Formula  Symmetry  Case  Theory  Remark  Substitution energy E_sub [eV]
triclinic GaIn2PAs2  P1, No. 1  phosphorus-site germanium (Ge_P), 1/6 substitution  r2SCAN meta-GGA  -  1.54
tetragonal InFe2La2  P4/mbm, No. 127  indium-site tin (Sn_In), 1/6 substitution  r2SCAN meta-GGA  -  -0.49
Cu2HgSnTe4  I-42m  Pd substituting for Hg, 1 in 4  HSE06 hybrid DFT  -  0.60
monoclinic Hf3S2SeTe3  Cm, No. 8  hafnium-site bismuth (Bi_Hf) (next to 2 S, 1 Se and 3 Te), 1/9 substitution  vdW-DF  doubtful: it includes the strain energy of another functional's geometry  3.17
tetragonal BeNa2GeSe4  I-4, No. 82  germanium-site silicon (Si_Ge), 1/4 substitution  SevenNet-0 (machine-learned potential)  -  -0.49
anti-K2NiF4-type Bi2Ca4O  -  bismuth-site germanium (Ge_Bi), 1/10 substitution  HSE06 hybrid DFT  doubtful: it includes the strain energy of another functional's geometry  1.90
monoclinic ordered Hg0.6Zn0.4Te  C2, No. 5  mercury-site silver (Ag_Hg) (site 2 of 2), 1/9 substitution  r2SCAN+SOC  doubtful: it includes the strain energy of another functional's geometry  0.50
cubic double perovskite Sr₂AlTaO₆  -  bismuth-for-aluminum substitution, site fraction 1/4  HSE06 hybrid DFT  doubtful: it includes the strain energy of another functional's geometry  8.70